Q: What does r2SCAN meta-GGA give for the S-doped a-Ti0.50(Si,Ge)0.50/Si0.5Ge0.5 contact (wide-cell sample 3, dopant on Ge site 8 in plane 5, with 1 Ge and 3 Si neighbors)?
A: The volume added by the dopant is 2.62 Å³, the energy left once the dopant is taken out is 0.00054 eV and the volume change left once the dopant is taken out, in size is 0.17 Å³.

Task: estimate the r2SCAN meta-GGA result for Sb for Ge in the film (site 17, with 5 Ti, 1 Ge and 3 Si as neighbours) at a contact of amorphous Ti0.50(Si,Ge)0.50 on Si0.5Ge0.5, wide sample 3.
Answer: volume added by the dopant 7.80 Å³, energy left once the dopant is taken out 0.0012 eV and volume change left once the dopant is taken out, in size 0.066 Å³

Task: estimate the r2SCAN meta-GGA result for the C dopant occupying void site 3, surrounded by 1 Ti and 4 Si atoms, in the film of amorphous-Ti0.50Si0.50-on-Si contact sample 2.
Answer: volume added by the dopant 10.2 Å³, energy left once the dopant is taken out -0.013 eV and volume change left once the dopant is taken out, in size 10 Å³

Q: What does r2SCAN meta-GGA give for the P dopant occupying void site 3, surrounded by 4 Ti and 4 Si atoms, in the film of amorphous-Ti0.50Si0.50-on-Si contact sample 17?
A: The volume added by the dopant is 11.6 Å³, the energy left once the dopant is taken out is 0.00021 eV and the volume change left once the dopant is taken out, in size is 0.069 Å³.

Task: estimate the r2SCAN meta-GGA result for a-Co0.50Si0.50/Si interface model 3 with Ga_Si in plane 3 (site 1, 4 Si in the first shell) (remark: the film changed).
Answer: volume added by the dopant -0.151 Å³, energy left once the dopant is taken out -0.062 eV and volume change left once the dopant is taken out, in size 0.53 Å³

Q: What does r2SCAN meta-GGA give for the As impurity with 1 titanium and 6 silicon neighbours in a cavity of the amorphous Ti0.50Si0.50 overlayer contacting the Si substrate (site 3 of wide sample 2)?
A: The volume added by the dopant is 20.9 Å³, the energy left once the dopant is taken out is -0.00043 eV and the volume change left once the dopant is taken out, in size is 0.063 Å³.

Q: What does r2SCAN meta-GGA give for Ga for Ge in plane 4 (site 4, with 2 Ge and 2 Si as neighbours) at a contact of amorphous Ti0.50(Si,Ge)0.50 on Si0.5Ge0.5, sample 1?
A: The volume added by the dopant is -0.975 Å³, the energy left once the dopant is taken out is 0.00051 eV and the volume change left once the dopant is taken out, in size is 0.059 Å³.

Q: What does r2SCAN meta-GGA give for the Sn-for-Si substitution in layer 1 of a-Ti0.50Si0.50/Si interface sample 10 (site 2, NN: 2 Ti + 2 Si)?
A: The volume added by the dopant is 5.99 Å³, the energy left once the dopant is taken out is 0.00053 eV and the volume change left once the dopant is taken out, in size is 0.13 Å³.

Task: estimate the r2SCAN meta-GGA result for the Ga-for-Si substitution in layer 1 of a-Ti0.33Si0.67/Si interface sample 2 (site 3, NN: 2 Ti + 4 Si).
Answer: volume added by the dopant -2.62 Å³, energy left once the dopant is taken out 0.0012 eV and volume change left once the dopant is taken out, in size 0.52 Å³

Task: estimate the r2SCAN meta-GGA result for a-Ni0.50Si0.50/Si interface model 4 with Se_Si in plane 2 (site 2, 4 Si in the first shell).
Answer: volume added by the dopant 6.43 Å³, energy left once the dopant is taken out -0.00015 eV and volume change left once the dopant is taken out, in size 0.15 Å³

Q: What does r2SCAN meta-GGA give for B substituting for Si in plane 3 (site 1, 4 Si neighbors) at the a-Ti0.50Si0.50/Si interface, wide sample 1?
A: The volume added by the dopant is -10.0 Å³, the energy left once the dopant is taken out is 0.00035 eV and the volume change left once the dopant is taken out, in size is 0.39 Å³.

Task: estimate the r2SCAN meta-GGA result for arsenic replacing silicon at site 1 (surrounded by 3 Ge and 1 Si) in atomic layer 3 of sample 7 of an amorphous Ti0.50(Si,Ge)0.50 contact on Si0.5Ge0.5.
Answer: volume added by the dopant 2.95 Å³, energy left once the dopant is taken out 0.00011 eV and volume change left once the dopant is taken out, in size 0.11 Å³

Q: What does r2SCAN meta-GGA give for a-Ti0.50Si0.50/Si interface model 1 with Sb_Si in plane 3 (site 3, 4 Si in the first shell)?
A: The volume added by the dopant is 8.84 Å³, the energy left once the dopant is taken out is 0.00039 eV and the volume change left once the dopant is taken out, in size is 0.076 Å³.

Q: What does r2SCAN meta-GGA give for phosphorus replacing silicon at site 1 (surrounded by 2 Ge and 2 Si) in atomic layer 2 of sample 15 of an amorphous Ti0.50(Si,Ge)0.50 contact on Si0.5Ge0.5?
A: The volume added by the dopant is 0.0874 Å³, the energy left once the dopant is taken out is 0.00077 eV and the volume change left once the dopant is taken out, in size is 0.10 Å³.

Q: What does r2SCAN meta-GGA give for the in-film S-on-Si substitution with 5 Ti and 1 Si neighbours at the a-Ti0.50Si0.50-on-Si contact (site 2, wide sample 8)?
A: The volume added by the dopant is 2.03 Å³, the energy left once the dopant is taken out is 0.00060 eV and the volume change left once the dopant is taken out, in size is 0.051 Å³.

Q: What does r2SCAN meta-GGA give for P for Si in plane 4 (site 1, with 4 Si as neighbours) at a contact of amorphous Co0.50Si0.50 on Si, sample 2?
A: The volume added by the dopant is -1.87 Å³, the energy left once the dopant is taken out is 0.00024 eV and the volume change left once the dopant is taken out, in size is 0.089 Å³.

Task: estimate the r2SCAN meta-GGA result for the In-for-Si substitution in layer 1 of a-Co0.50Si0.50/Si interface sample 1 (site 2, NN: 3 Co + 4 Si).
Answer: volume added by the dopant 5.05 Å³, energy left once the dopant is taken out 0.00017 eV and volume change left once the dopant is taken out, in size 0.12 Å³

Q: What does r2SCAN meta-GGA give for the Al impurity with 2 titanium and 6 silicon neighbours in a cavity of the amorphous Ti0.50Si0.50 overlayer contacting the Si substrate (site 1 of wide sample 3)?
A: The volume added by the dopant is 16.6 Å³, the energy left once the dopant is taken out is 0.0022 eV and the volume change left once the dopant is taken out, in size is 0.0070 Å³.

Task: estimate the r2SCAN meta-GGA result for substitutional In on Ge site 3 of plane 1, with 2 Ge and 2 Si nearest neighbors, in sample 7 of an amorphous Ti0.50(Si,Ge)0.50 contact to Si0.5Ge0.5.
Answer: volume added by the dopant 4.86 Å³, energy left once the dopant is taken out -0.00036 eV and volume change left once the dopant is taken out, in size 0.28 Å³

Task: estimate the r2SCAN meta-GGA result for the in-film Se-on-Si substitution with 7 Ti and 2 Si neighbours at the a-Ti0.50Si0.50-on-Si contact (site 6, wide sample 3).
Answer: volume added by the dopant 7.21 Å³, energy left once the dopant is taken out 0.00076 eV and volume change left once the dopant is taken out, in size 0.16 Å³

Q: What does r2SCAN meta-GGA give for a-Ti0.50Ge0.50/Ge interface model 1 with Sb_Ge in plane 4 (site 1, 4 Ge in the first shell)?
A: The volume added by the dopant is 9.00 Å³, the energy left once the dopant is taken out is 7e-05 eV and the volume change left once the dopant is taken out, in size is 0.40 Å³.

Q: What does r2SCAN meta-GGA give for the B-doped a-Ti0.50(Si,Ge)0.50/Si0.5Ge0.5 contact (wide-cell sample 7, dopant on Ge site 5 in plane 3, with 2 Ge and 2 Si neighbors)?
A: The volume added by the dopant is -12.5 Å³, the energy left once the dopant is taken out is 0.00099 eV and the volume change left once the dopant is taken out, in size is 0.24 Å³.

Task: estimate the r2SCAN meta-GGA result for Se for Si in plane 3 (site 2, with 1 Ge and 3 Si as neighbours) at a contact of amorphous Ti0.33(Si,Ge)0.67 on Si0.5Ge0.5, sample 4.
Answer: volume added by the dopant 12.4 Å³, energy left once the dopant is taken out 0.0012 eV and volume change left once the dopant is taken out, in size 0.12 Å³

Q: What does r2SCAN meta-GGA give for the P-for-Si substitution in layer 2 of a-Ni0.50Si0.50/Si interface sample 2 (site 4, NN: 1 Ni + 4 Si)?
A: The volume added by the dopant is 0.506 Å³, the energy left once the dopant is taken out is 0.0011 eV and the volume change left once the dopant is taken out, in size is 0.45 Å³.

Q: What does r2SCAN meta-GGA give for B for Si in plane 2 (site 2, with 4 Si as neighbours) at a contact of amorphous Hf0.50Si0.50 on Si, sample 1?
A: The volume added by the dopant is -10.4 Å³, the energy left once the dopant is taken out is 0.00036 eV and the volume change left once the dopant is taken out, in size is 0.077 Å³.

Q: What does r2SCAN meta-GGA give for a-Ti0.50Ge0.50/Ge interface model 1 with B_Ge in plane 2 (site 2, 4 Ge in the first shell)?
A: The volume added by the dopant is -17.2 Å³, the energy left once the dopant is taken out is 0.00054 eV and the volume change left once the dopant is taken out, in size is 0.16 Å³.